DFT results

r2SCAN+rVV10 run on AgCuIn2Se4 [I-42m, no. 121] finished: rms vibrational amplitude of selenium in the c direction at 298 K = 0.119 angstrom, root-mean-square displacement of selenium perpendicular to the c axis at 298 K = 0.125 angstrom
r2SCAN+rVV10 run on Ba4ZrAs4 [P42/nmc] finished: Ba-projected ⟨ωph⟩ = 77 1/cm, Zr-projected ⟨ωph⟩ = 185 1/cm, As-projected ⟨ωph⟩ = 126 1/cm
HSE06 + spin-orbit coupling run on SrCa2BN3 [P4/mmm, no. 123] finished: relaxation-time-normalized electrical conductivity of the undoped crystal parallel to the a axis at 600 K = 0.0012 ×10¹⁸ per Ω m s, relaxation-time-normalized electrical conductivity of the undoped crystal parallel to the a axis at 900 K = 0.036 ×10¹⁸ per Ω m s, intrinsic c-axis conductivity per unit relaxation time (σc/τ) at T = 600 K = 0.00089 ×10¹⁸ per Ω m s, intrinsic c-axis conductivity per unit relaxation time (σc/τ) at T = 900 K = 0.026 ×10¹⁸ per Ω m s
r2SCAN + spin-orbit coupling run on epsilon-Ag2V4O11 [C2/m, no. 12] (remark: The undoped crystal's own electrons and holes change the coefficient by 10 μV/K or more up to 10¹⁸ per cm³ at 600 K and up to 10²⁰ at 900 K, and the second set's often at heavier doping and lower temperature too. Those values, of which some even have their sign reversed, hang on the gap, and on giving electrons and holes the same relaxation time. r2SCAN usually makes a gap too narrow. HSE06 gives these bands a gap of 1.87 eV) finished: intrinsic carrier density at 600 K = 3.6e+17 cm^-3, intrinsic carrier density at 900 K = 8.1e+18 cm^-3